First-principles data

Li2VAlO4 (space group Pmmn) | r2SCAN+D3(BJ) (remark: doubtful: it includes the strain energy of another functional's geometry) | ΔEf: -2.68 eV atom⁻¹
PdSbTe (space group P213), (001) surface, 6.6 Å film | DFT-r2SCAN | E_vac − E_CBM: 4.72 eV
dhcp Al(0001) surface (space group P63/mmc), 11.6 Å film | PBE+D3 | surface energy σ: 1.07 J/m²; vs measured: Al (Fm-3m): mean surface energy 1.08 J/m² (polycrystal)
Sc5InN6 (space group C2/m) | MACE-MPA-0+D3(BJ) (machine-learned potential) | K0: 206 GPa